{"formula": "a-SiO2 surface at a coverage of 4.1 OH/nm²", "case": "band of the skeletal bend at N bonded to two C and Hf (mixed with the skeletal bend at Hf bonded to N and four O; one mode per cell) at the reacting site after the step O-H* + (O)2Hf(NEtMe)2* → (O)3Hf(NEtMe)* + HNEtMe (earlier: Hf(NEtMe)4 binds at O-H and loses NEtMe as HNEtMe, then the grafted group loses NEtMe as HNEtMe to another O-H), cell area 1.5 nm²", "xc": "r2SCAN+rVV10", "remark": "one small patch, and a learned potential made the glass; the product may have lower forms", "weight of the assigned motion in the band [%]": 43}